Computed values

[r2SCAN+rVV10] uncovered (110) face of molybdenum, surface Mo atom (bonded to 10 Mo, and to Ru of the adsorbate; 0.1 Å above the adsorbate-free surface's top heavy atom; one of 3 alike) beside intact adsorbed Ru(EtCp)2, surface coverage 0.89 nm⁻² (remark: partly dissociated, with a bond stretched by over 18%): d_min(Mo–Mo) = 2.67 Å, maximum Mo–Mo bond length = 3.16 Å, Mo–Ru bond length to the adsorbate = 2.90 Å